aluminum(111)/barium triselenide (100)
functional: r2SCAN+rVV10 with HSE06 band edges
remark: this method failed a lab check: a barrier's change between two metals on one substrate
electron barrier: 0.971 eV
hole barrier: 0.886 eV

Fe₃CoSi₈ (space group C2/m, No. 12)
functional: r2SCAN
magnetic moment: 0.08 μB/atom

platinum/InGaAs₂(001) Schottky contact
functional: r2SCAN with HSE06 band edges
remark: this method failed a lab check: a barrier's change between two contacts on one III–V crystal; this method failed a lab check: a barrier's change between two nitrides or other such compounds on Si or Ge
electron barrier: -0.0406 eV
hole barrier: 0.559 eV

germanium/Si₀.₅₃₁₂₅Ge₀.₄₆₈₇₅ heterojunction grown on Si(001)
functional: HSE06 + spin-orbit coupling
electron barrier from the first layer into the second: -0.229 eV
hole barrier from the first layer into the second: 0.573 eV
calculated first layer's gap: 0.455 eV
calculated second layer's gap: 0.799 eV

V₃B₄(001)/hexagonal silicon nitride (101̄0)
functional: r2SCAN+rVV10
shortest distance across: 1.98 Å
interface dipole: -1.46 eV

BaNbO₃(100)/argon(100)
functional: r2SCAN+rVV10 with HSE06 band edges
remark: this method failed a lab check: a barrier's change between two metals on one substrate
electron barrier: 1.23 eV
hole barrier: 9.18 eV

SrLa₄AcGa₅HfO₁₈ (space group P3, No. 143)
functional: r2SCAN
strain at the best match to GaN(0001) that keeps its symmetry: 1.3 %
smallest cell that fits GaN(0001) within 2%: 26 Å²
strain at the best simple match to GaN(0001) that keeps its symmetry: 1.3 %
strain at the best simple match to GaN(0001): 1.3 %

osmium/zinc sulfide (110) Schottky contact
functional: r2SCAN with HSE06 band edges
remark: this method failed a lab check: a barrier's change between two contacts on one III–V crystal; this method failed a lab check: a barrier's change between two nitrides or other such compounds on Si or Ge
electron barrier: 1.18 eV
hole barrier: 2.18 eV